First-principles data

We ran HSE06 on orthorhombic Li2SrO2 (Pnma) and found that its calculated smallest direct band-gap energy Eg,dir is 5.75 eV.
We ran PBEsol barriers and modes in the five-frequency model on a dilute solid solution of antimony in copper held at 385 °C and −1.5 GPa (remark: positive pressure is hydrostatic tension) and found that its base-10 logarithm of the solute diffusivity D in cm²/s is -15.75.
When the tetragonal V3Zn2Ga2Al5(113) surface (P4/mmm) is calculated with RPBE, the ΔE_H (RPBE) is -0.47 eV.
When the (0001) surface of Ba2Ru (P-3m1) is calculated with PBE, the surface energy σ is 0.07 J m⁻².
When rhombohedral MgSeO3 (R-3) is calculated with HSE06+D3, the total magnetic moment per atom is 0.00 μ_B/atom.
We ran PBE on the H2N–Si–O–Si(NH)–F dimer under +0.5% strain and found that its strain and steric energy penalty is 0.57 eV per dimer and its ionization energy EI is 4.74 eV.
We ran r2SCAN on the cubic MnGa4(110) surface (Im-3m) and found that its surface energy σ is 1.31 J m⁻².
When cubic Rb4PbU3O12 (Im-3m) is calculated with r2SCAN, the cell volume per atom is 17.0 Å^3/atom.